With r2SCAN, we obtain for Rb<sub>6</sub>GaP<sub>2</sub> (space group Ibam, No. 72) a formation energy per atom of -0.3 eV atom⁻¹.

Calculations on Li<sub>2</sub>NdAgBi (space group P4/nmm, No. 129) with r2SCAN yield a formation energy per atom of -0.6 eV atom⁻¹.

Calculations on LiY<sub>2</sub>Au<sub>6</sub> (space group I4/mmm, No. 139) with r2SCAN yield a formation energy per atom of -0.7 eV atom⁻¹.

With r2SCAN, we obtain for BaMgSnWO<sub>6</sub> (space group R3m, No. 160) a formation energy per atom of -2.5 eV atom⁻¹.

With r2SCAN, we obtain for Ta<sub>2</sub>ReMn (space group Fm-3m, No. 225) a formation energy per atom of -0.3 eV atom⁻¹.

With HSEsol, we obtain for Tl<sub>4</sub>SiS<sub>4</sub> (space group Cc, No. 9) a formation energy per atom of -0.6 eV atom⁻¹.

With r2SCAN+U, we obtain for FeTiO<sub>3</sub> (space group Cc, No. 9) a formation energy per atom of -2.6 eV atom⁻¹. When FeTiO3 (ilmenite, R-3) is measured, the formation enthalpy is -288.5 kcal/mol.

With PBEsol, we obtain for Al3B8 (space group Fmmm) a formation energy per atom of 0.0 eV atom⁻¹.

With r2SCAN, we obtain for Dy<sub>14</sub>MgZrSe<sub>6</sub>S<sub>18</sub> (space group C2, No. 5) a formation energy per atom of -2.2 eV atom⁻¹.

Calculations on Pt6SbS11 (space group P2/m) with r2SCAN yield a formation energy per atom of -0.4 eV atom⁻¹.

With r2SCAN, we obtain for IrP<sub>2</sub> (space group C2/c, No. 15) a formation energy per atom of -0.8 eV atom⁻¹.

Calculations on Hf<sub>4</sub>Ni<sub>4</sub>Ga<sub>2</sub>SbAs (space group C2, No. 5) with r2SCAN yield a formation energy per atom of -0.8 eV atom⁻¹.

Calculations on Fe<sub>2</sub>AlGe<sub>2</sub> (space group P3m1, No. 156) with r2SCAN+rVV10 yield a formation energy per atom of 0.0 eV atom⁻¹.

Calculations on Mg<sub>6</sub>ZrS<sub>8</sub> (space group Fm-3m, No. 225) with HSE06 yield a formation energy per atom of -1.6 eV atom⁻¹.

With PBEsol, we obtain for TiWAs<sub>2</sub> (space group P-6m2, No. 187) a formation energy per atom of -0.5 eV atom⁻¹.

Calculations on Cu<sub>3</sub>Hf<sub>2</sub>Nb<sub>2</sub>O<sub>12</sub> (space group Pn-3, No. 201) with r2SCAN+U yield a formation energy per atom of -2.6 eV atom⁻¹.

With r2SCAN, we obtain for Ta<sub>8</sub>MoGa<sub>2</sub>Sn (space group P-3m1, No. 164) a formation energy per atom of 0.0 eV atom⁻¹.

With r2SCAN+rVV10, we obtain for Mg2PbAs2 (space group P-3m1) a formation energy per atom of -0.5 eV atom⁻¹.

Calculations on Ba<sub>5</sub>P<sub>4</sub> (space group Cmce, No. 64) with r2SCAN+rVV10 yield a formation energy per atom of -1.3 eV atom⁻¹.

Calculations on NbMn2Co4Al (space group P4/mmm) with r2SCAN yield a formation energy per atom of -0.3 eV atom⁻¹.

With r2SCAN+rVV10, we obtain for Cs<sub>2</sub>ScRe(CN)<sub>6</sub> (space group Fm-3m, No. 225) a formation energy per atom of -0.5 eV atom⁻¹.

Calculations on CaDy<sub>3</sub>Ni<sub>6</sub>P<sub>6</sub>O<sub>2</sub> (space group P4mm, No. 99) with LDA yield a formation energy per atom of -1.6 eV atom⁻¹.

With r2SCAN, we obtain for Nb<sub>4</sub>CoNi (space group P4/mcc, No. 124) a formation energy per atom of -0.1 eV atom⁻¹.

With r2SCAN+rVV10, we obtain for InIr<sub>3</sub>S<sub>6</sub> (space group I4<sub>1</sub>/amd, No. 141) a formation energy per atom of -0.5 eV atom⁻¹.